DFT results

Q: What does r2SCAN+U give for CuMnVO<sub>4</sub> in Cmcm, orthorhombic (remark: without LO-TO splitting)?
A: The top zone-centre optical mode is 827 1/cm.

Q: What does r2SCAN+U give for CuNiAuO<sub>4</sub> in Imma, orthorhombic (remark: without LO-TO splitting)?
A: The top zone-centre optical mode is 572 1/cm.

Q: What does r2SCAN give for LiBaBS<sub>3</sub> in P2<sub>1</sub>/c, monoclinic (remark: without LO-TO splitting)?
A: The top zone-centre optical mode is 858 1/cm.

Task: estimate the r2SCAN result for BaAgCuS<sub>2</sub> in Cmme, orthorhombic (remark: without LO-TO splitting).
Answer: top zone-centre optical mode 379 1/cm

Task: estimate the r2SCAN+U result for MnRh<sub>2</sub>O<sub>4</sub> in Fd-3m, cubic (remark: without LO-TO splitting).
Answer: top zone-centre optical mode 602 1/cm

Q: What does r2SCAN give for Ag<sub>3</sub>InF<sub>7</sub> in Cm, monoclinic (remark: has imaginary modes; without LO-TO splitting)?
A: The top zone-centre optical mode is 472 1/cm.

Q: What does r2SCAN give for apatite-type NaSr<sub>3</sub>Gd(PO<sub>4</sub>)<sub>3</sub>F (remark: without LO-TO splitting)?
A: The top zone-centre optical mode is 1131 1/cm.

Task: estimate the r2SCAN+rVV10 result for C<sub>6</sub>H<sub>8</sub>CoO<sub>4</sub> in C2/c, monoclinic (remark: without LO-TO splitting).
Answer: top zone-centre optical mode 3107 1/cm